Ir4Cd in R-3m
functional: DFT (PBEsol)
atomic volume: 14.8 Å^3/atom

NiCuAg in Cmcm
functional: DFT (PBEsol)
atomic volume: 12.8 Å^3/atom